Computed values

- the gas-phase reaction Al(C2H5)2(dmap) → Al(CH3N(CH3)CHCH(CH3)O)(C2H5) + C2H6, dmap: 1-dimethylamino-2-propoxide: PBE0-D3(BJ) (remark: not checked against measurements) reaction enthalpy at 298 K 156.8 kJ mol⁻¹, entropy change on reaction at a temperature of 298 K and a pressure of 1 bar 158 J/(mol K)